According to r²SCAN+D3(BJ), a neutral Cu-on-P antisite in CaCuP (P63/mmc) (24-atom cell) has a density of states within about 0.4 eV of the Fermi level of 0.216 states/eV per atom. According to MACE-MPA-0 (machine-learned potential), AuCu3Sn4 (P-3m1) has a volume of 20 Å³ per atom. According to DFT-LDA, N8Si3Zr3 (Pm) (remark: doubtful) has an electron effective mass of 1.00 electron masses. At the DFT (PBEsol) level, a neutral copper-on-aluminum antisite defect (next to 8 Al, 1 Cu and 5 Ni) in Al3CuNi2 (P4mm) (24-atom simulation cell, with respect to the elemental phases) shows a formation energy of 0.7 eV. At the DFT (r2SCAN) level, nitrogen on the oxygen site (next to 1 Hf and 2 Zr) in HfO8TiZr2 (C222) (12.5% N doping) (remark: doubtful) shows a largest spin moment on one atom of 0.538 μB. According to DFT (PBE), alpha-HO2Sc(010) surface (slab thickness = 4.9 Å) has an ionization energy of 5.3 eV. According to PET-OMat-S (machine-learned potential), CrMoO6 (Pmc21) (remark: doubtful: it relaxed to a cell whose proportions differ from the given one's by over 8%) has a volume of 17 Å³ per atom. According to DFT (PBE), the (11-20) surface of NaBiF4 (R-3m) (8.2 Å film) has a theoretical band gap of 4.3 eV.